At the r2SCAN+rVV10 level, Bi₃TeBr₇ [P3m1] shows an average atomic basin volume of bismuth from Bader analysis of 23.2 Å³, an average atomic basin volume of tellurium from Bader analysis of 42.1 Å³ and an average atomic basin volume of bromine from Bader analysis of 39.0 Å³. According to DFT-r2SCAN, NbPd₂ [I4/mmm] has an unscreened plasma frequency of 4.35 eV, a r.m.s. Fermi speed of 4.53 ×10⁵ m/s, a ρ0λ product of 12.9 ×10⁻¹⁶ Ω m², a minimum plasma energy ħω_p of 4.23 eV, a largest intraband plasma frequency of 4.60 eV and a resistivity scaling figure of merit ρλ for the best axis of 11.0 ×10⁻¹⁶ Ω m². At the r2SCAN+U level, K₃NpF₆ [P2₁/c] shows a calculated smallest direct gap of 1.84 eV and a calculated Eg (with SOC) of 1.48 eV. At the r2SCAN+U level, AcCdCr₂O₈ [I4̄m2] shows a formation enthalpy of -2.16 eV atom⁻¹.